Computed values

crystal, space group, functional, result
CoNiZnAl, F-43m, r2SCAN, "electrons per atom (filled shells, Co 3d) 8.0; band centre from the Fermi level (filled shells, Co 3d) -1.92 eV; electrons per atom (filled shells, Ni 3d) 9.0; band centre from the Fermi level (filled shells, Ni 3d) -2.08 eV; electrons per atom (filled shells, Zn 3d) 9.9; band centre from the Fermi level (filled shells, Zn 3d) -7.44 eV"
YZnGa, P6_3/mmc, r2SCAN, "electrons per atom (filled shells, Ga 4p) 3.0; band centre from the Fermi level (filled shells, Ga 4p) -2.18 eV"